DFT results

| Compound | Case | Method | Remark | q(E_F = E_VBM), a-InGa₃Zn₂O₈ [e] | Equilibrium charge state at E_F = E_C in a-InGa₃Zn₂O₈ [e] |
|---|---|---|---|---|---|
| C on O's site with added H near the interface of amorphous HfO2 on amorphous InGa3Zn2O8 | 6.8 Å into the amorphous InGa3Zn2O8 from interface 2 | HSE06 | one site in one model; shallow levels aren't counted; the passivant doesn't stay bonded at the defect; includes a wider rearrangement of the stack | 7 | -1 |
| near-interface N_O in an a-Al₂O₃/a-InGa₃Zn₂O₈ stack | 1.8 Å into the amorphous Al2O3 from interface 1, at a site bonded to 2 Al + 1 Ga | HSE06 | one site in one model; shallow levels aren't counted; includes a wider rearrangement of the stack; a more oxidized form may be more stable | 3 | -1 |